Formula  Case  Functional  Remark  E$_{ads}$ of the molecule (negative = bound) [eV]
a-SiO$_2$ slab with 4.1 surface OH per nm²  dichlorodimethylsilane adsorbed, surface cell area 1.45 nm²  rev-vdW-DF2//r2SCAN+rVV10  not checked against measurements; one patch of a glass that a learned potential made; the slab has a lower form  -0.75
a-Si$_3$N$_4$ surface bearing 4.3 NH$_2$ groups and 4.3 NH groups per nm²  1-hexyne adsorbed, surface cell area 1.16 nm²  rev-vdW-DF2//r2SCAN+rVV10  not checked against measurements; one patch of a glass that a learned potential made; the slab has a lower form  -0.71